At the PBEsol ΔSCF on r2SCAN+rVV10 geometries level, a C atom (bonded to H and 2 C; one of 2 alike) of intact adsorbed CoCp2 on bare NiSi(010), in the setting Pnma, whose b is the shortest axis (coverage 0.89 per nm²) (remark: its lab check passed, but had no case like this; the thin slab distorts; the surface is metastable, as it has a lower form; partly dissociated, with a bond stretched by over 18%; a bond of the surface opens) shows a C 1s BE (vs. EF, one-point calibration to experiment) of 284.20 eV.